Q: What does PBE+D3(BJ) give for an ultrathin sheet of CdCl2-type NiCl$_{2}$ (R$\bar{3}$m) (3-layer slab)?
A: The IP is 6.5 eV.

Task: estimate the rev-vdW-DF2 result for arsenic substituting for selenium (next to 3 Nb) in NbWSe$_{4}$ (P$\bar{6}$m2) (1 out of 16).
Answer: near-Fermi-level density of states (DOS, window half-width ≈ 0.4 eV) 0.448 states/eV per atom

Q: What does DFT-PBE give for MnP-type PtSi?
A: The near-Fermi-level density of states (DOS, window half-width ≈ 0.4 eV) is 0.253 states/eV per atom.

Task: estimate the DFT-PBE result for the (110) face of antifluorite Rb$_{2}$Se (17.2-Å-thick slab).
Answer: electron affinity (EA) 1.8 eV

Task: estimate the optB88-vdW result for the (010) face of Zn$_{3}$S$_{2}$Se (Imm2) (11.6-Å-thick slab) (remark: doubtful: it includes the strain energy of another functional's geometry).
Answer: specific surface energy 0.6 J m-2

Task: estimate the DFT-PBE result for the (010) face of marcasite-type CuSe$_{2}$ (12.5-Å-thick slab).
Answer: average nearest-neighbor distance 2.442 Å, film thickness (nucleus to nucleus) 11.18 Å and minimum atomic pair distance r$_{min}$ 2.405 Å

Task: estimate the DFT-PBE result for the (100) face of rutile VO$_{2}$ (9.1-Å-thick slab).
Answer: near-Fermi-level density of states (DOS, window half-width ≈ 0.2 eV) 0.661 states/eV per atom

Q: What does DFT-PBEsol give for ordered MnS$_{0.5}$Se$_{0.5}$ (C2/m) (biaxially strained by +3.6% in the (11$\bar{2}$0) plane ({110} in cubic notation)) (remark: not the ground state)?
A: The unit-cell parameter a is 6.426 Å, the b is 3.513 Å and the c-axis length is 6.445 Å.

Q: What does DFT-PBE give for the (001) surface of Sc2TaNbO8 (Immm) (3.4 Å film)?
A: The IP is 6.4 eV.

Q: What does DFT-PBEsol give for ordered BeGe$_{0.5}$Si$_{0.5}$As$_{2}$ (I$\bar{4}$)?
A: The calculated largest E$_{g}$ near the Fermi energy is 0.519 eV and the calculated HOMO-LUMO gap is 0.519 eV.

Q: What does PET-MAD-S 1.6 (machine-learned potential) give for BeZn$_{2}$S$_{3}$ (P3m1) (remark: without LO-TO splitting)?
A: The ω$_{max}$(Γ) is 607 cm^-1.

Q: What does DFT (LDA) give for a neutral aluminum-on-phosphorus antisite in zinc-blende AlP (32-atom supercell)?
A: The total spin magnetic moment of the cell is 1.998 μB and the maximum local spin moment is 0.696 μB.

Q: What does DFT-PBE give for the (110) surface of rock-salt TiN (Fm-3m) (7.5 Å film)?
A: The near-Fermi-level density of states (DOS, window half-width ≈ 0.2 eV) is 0.516 states/eV per atom.

Q: What does SevenNet-l3i5 (machine-learned potential) give for InGa$_{5}$AsP$_{2}$Sb$_{3}$ (Cm)?
A: The E$_{f}$ is -0.2 eV atom⁻¹.

Q: What does PBEsol+D3(BJ) give for an ultrathin sheet of Sn$_{2}$GeSe$_{6}$ (C2/m) (2-layer slab)?
A: The electron affinity (EA) is 5.6 eV.

Task: estimate the DFT-PBE result for a neutral interstitial hydrogen atom in Pt (I4/mmm) (referenced to the elemental phases, 27 atoms per supercell, biaxial ε$_{∥}$ = -1% in (001)) (remark: doubtful).
Answer: formation enthalpy 0.7 eV